First-principles data

1. hydroxylated monoclinic HfO2(001), with 7.6 bridging OH per nm², band of the O-H stretch of hydrogen-bonded OH bonded to two Hf (3 modes per cell) at the reacting site before the step O-H* + HfCl4 → O-HfCl3* + HCl, 1.1 nm² cell: PBEsol (remark: such values missed their lab check in r2SCAN+rVV10) intensity-weighted centroid of the harmonic frequencies 3150 cm⁻¹
2. c-silicon, pair made of a C interstitial defect and substitutional Al, charge -1, Cs symmetry, local vibrational mode: the 2nd highest of 3: HSE06 at r2SCAN's lattice vibrational wavenumber in the harmonic approximation using a cell with 64 sites and a single k point 784 cm⁻¹
3. β-Si₃N₄(0001) with 6.0 NH₂/nm² and 6.0 NH/nm², band of the scissor of NH2 bonded to Si (4 modes per cell) at the reacting site before the step N-H* + Hf(MeCp)2Me(OMe) → N-Hf(MeCp)2(OMe)* + CH4, slab model with a cell area of 1.5 nm²: PBEsol (remark: such values missed their lab check in r2SCAN+rVV10) intensity-weighted centroid of the harmonic frequencies 1442 cm⁻¹
4. GaN(0001), with OH on three in four of the top Ga atoms and H2O on the rest, band of the wag of OH2 bonded to Ga (mixed with the bend of OH bonded to Ga; the higher in wavenumber of 2 such; 2 modes per cell), 1.0 nm² cell: r2SCAN+rVV10 (remark: the slab has an unscreened polarization field) intensity-weighted centroid of the harmonic frequencies 1086 cm⁻¹, harmonic wavenumber ν̃ of the deuterated analogue (D instead of H) 798 cm⁻¹
5. amorphous SiO₂ surface with 4.1 OH groups per nm², band of the Si-O stretch of O bonded to Hf and Si (mixed with the antisymmetric Hf-O stretch of O bonded to Hf and Si; the 2nd highest in wavenumber of 3 such; one mode per cell) at the reacting site after the step O-H* + (O)2HfCl2* → (O)3HfCl* + HCl (earlier: HfCl4 binds at O-H and loses Cl as HCl, then the grafted group loses Cl as HCl to another O-H), slab model with a cell area of 1.5 nm²: PBEsol (remark: such values missed their lab check in r2SCAN+rVV10; one small patch, and a learned potential made the glass; the product may have lower forms) harmonic wavenumber 970 cm⁻¹
6. AlN(10-10), with one NH2 on each top Al and one H on each top N, band of the antisymmetric N-H stretch of weakly hydrogen-bonded NH2 bonded to Al (6 modes per cell), 0.9 nm² cell: PBEsol intensity-weighted centroid of the harmonic frequencies 3466 cm⁻¹
7. hydroxyl-terminated α-Al₂O₃(0001) (15.3 μ-OH/nm²), band of the Al-O stretch of OH bonded to two Al (the lower in wavenumber of 2 such; 2 modes per cell) at the reacting site after the step O-H* + MoOCl4 → O-MoOCl3* + HCl, slab model with a cell area of 1.4 nm²: r2SCAN+rVV10 (remark: such values missed their lab check in r2SCAN+rVV10; the product may have lower forms; less sure, as it couples to atoms that were held) intensity-weighted centroid of the harmonic frequencies 676 cm⁻¹
8. Ge(100)-(2×1), with one OH and one H on each dimer, and every OH on the same side of the row, gain peak (mostly the O-H stretch of hydrogen-bonded OH bonded to Ge) in the infrared difference spectrum (after less before, reacting groups only, field normal to the surface, 20 cm-1 line width) of the step O-H* + Hf(NEtMe)4 → O-Hf(NEtMe)3* + HNEtMe, 1.3 nm² cell: r2SCAN+rVV10 (remark: the product may have lower forms) harmonic wavenumber 3241 cm⁻¹
9. 4H-SiC (P63mc), O on C's site next to interstitial H, 4H polytype, charge -1, C1 symmetry, local vibrational mode: the 3rd highest of 4, a bend or wag of H across its bonds to Si and Si: RPBE at r2SCAN's lattice harmonic wavenumber 1199 cm⁻¹